First-principles data

[HSE] tetragonal ZrO2, Cu substituting for Zr (CuZr) (remark: this charge state isn't settled): nearest-neighbour Cu–O distance, charge state +7 = 1.79 Å, off-center distance of the Cu dopant, charge state +7 = 1.03 Å, nearest-neighbour Cu–O distance, charge state +6 = 1.80 Å, off-center distance of the Cu dopant, charge state +6 = 0.92 Å, nearest-neighbour Cu–O distance, charge state -2 = 1.95 Å, off-center distance of the Cu dopant, charge state -2 = 0.30 Å
[DD-RSH-CAM] tetragonal PbTiO3 in P4mm, Cu on Ti's site (remark: this charge state isn't settled): nearest-neighbour Cu–O distance, charge state -3 = 2.02 Å, off-center distance of the Cu dopant, charge state -3 = 0.30 Å